First-principles data

[ωB97X-D3(BJ)] the reactant complex of the gas-phase ligand exchange TaH2Br3 + BH3 → TaH3Br2 + BH2Br, singlet: distance between the Ta and Br atoms whose bond is broken in the reaction = 2.46 Å, tantalum-bromine bond order from Mayer analysis for the bond that the reaction breaks = 1.18, distance between the B and H atoms whose bond is broken in the reaction = 1.26 Å, boron-hydrogen bond order from Mayer analysis for the bond that the reaction breaks = 0.63, d(Ta–H) for the bond formed by the reaction = 2.00 Å, MBO(Ta–H) for the bond formed during the reaction = 0.32
[rev-vdW-DF2] surface reaction HCOOH* → HCO* + OH* on Ru(10-15) precovered with 1.8 PhEt/nm², 1.69 nm² cell, PhEt: ethylbenzene: carbon-oxygen distance in the activated complex (bond being broken) = 2.02 Å, ν‡ (magnitude of the imaginary frequency, fixed slab) = 231 cm-1, net adsorbate charge at the transition state from Bader analysis = -0.87 e, zero-point energy correction to the forward activation energy = -0.06 eV
[r2SCAN on r2SCAN+rVV10 geometries] 2H-MoTe2 (P63/mmc) with Br on 1% of the Te sites (2.6×10²⁰ cm⁻³), bulk layered crystal, periodic array of neutral dopants, at the undoped r2SCAN+rVV10 lattice, site symmetry m, no spin-orbit coupling (remark: not checked against measurements; another form is close in energy, and other methods may prefer it; other states lie between the host-like edges): computed occupied–unoccupied gap of the doped cell on the sampled k-grid = 0.210 eV
[PBEsol on rescaled r2SCAN geometries] Y (P63/mmc), mode I cleavage on (01-12), cut across the 1.42 Å interlayer gap (remark: not checked against measurements): relaxed W_sep (1×1 cell, total for the two surfaces) = 2.26 J m-2, ideal work of separation W_sep to create two unrelaxed surfaces = 2.35 J m-2, peak cohesive stress in unrelaxed cleavage, approximated by the stress at r2SCAN's peak-stress opening = 9.36 GPa
[r2SCAN+rVV10] SnF4(001), reaction Sn* + 4 F* + 3 Ga(NMe2)3(g) → Sn vacancy + SnF(NMe2)3(g) + 3 GaF(NMe2)2(g) at a top Sn atom (originally bonded to 6 F), 1.65 nm² cell (remark: this method missed its lab check on which materials etch): net reaction energy per atom removed = 3.93 eV
[r2SCAN] TiAlN2 (titanium aluminum nitride) (I41/amd), point defect Ga_Al, ordered alloy: partial charge on gallium from Bader analysis = 1.77 e, local magnetic moment on Ga = 0 Bohr magnetons, relaxation volume = 2.4 Å³, closest Ga-N contact = 2.01 Å
[r2SCAN] amorphous oxide with a metal composition of In:Ga:Zn = 1:1:2, Zn atom (bonded to 4 O; 3.38 Å from the defect) at interstitial H (charge +1; as a hydroxyl; nearest metals Zn at 2.4 Å, Zn at 2.6 Å, Ga at 2.6 Å, In at 2.8 Å and Ga at 2.8 Å) (remark: such values missed their lab check; a learned potential made the glass): zinc-67 quadrupolar coupling C_Q = -7.1 MHz, electric-field-gradient (EFG) asymmetry η = 0.68
[ωB97M-V//ωB97X-D3(BJ)] gas-phase dissociation BMe2(dmae)⁺ (in loosely held pieces) → BMe(dmae) + CH3⁺, dmae: 2-dimethylaminoethoxo (remark: not checked against measurements): energy of dissociation at 0 K = 6.28 eV